Computed values

* Zr2MoSi2 (space group P4/mbm): PBEsol+DMFT max. long-lived d moment (PM state) 0.098 Bohr magnetons, largest instantaneous d-shell moment m_inst 1.746 Bohr magnetons, ratio of the quasiparticle effective mass to the band mass 1.062
* HfNi4Zn (space group F-43m): PBEsol+DMFT max. long-lived d moment (PM state) 0.069 Bohr magnetons, largest instantaneous d-shell moment m_inst 1.004 Bohr magnetons, ratio of the quasiparticle effective mass to the band mass 1.374